Calculated properties

Within MS-B86bl, Y₃CoZn₂ (space group P4/mmm) is found to have a magnetization M of 0.10 μ_B/atom.
Within optB88-vdW, TiMnPdCd (space group Pmmm) (remark: doubtful) is found to have a magnetization M of 0.26 μ_B/atom.
ordered Cd₀.₆Hg₀.₄Se (space group Imm2) was studied in GW (G0W0@r2SCAN), where its calculated energy band gap equals 0.54 eV.
Within DFT (PBEsol), EuNi (space group Cmcm) is found to have a D_calc of 8.386 g/cc, an average nearest-neighbor distance of 2.634 Å, a lattice parameter a of 3.991 Å, a unit-cell parameter b of 10.41 Å, a length of lattice vector c of 4.016 Å and a mean distance d_avg of the 9 nearest atoms from the Ni site of 2.831 Å.